Computed values

Formula  Symmetry  Case  Method  Result
Co8 Mn1 Y3  R-3m  (01-12) face  r2SCAN  surface energy 1.71 J/m2
Fe3GaSi2  P6/mmm  -  r2SCAN  largest atomic moment 2.02 μB; magnetisation 0.00 T; size of the spin polarisation at Fermi level 0.00 %; lead of parallel spins over the best other order -44 meV per magnetic atom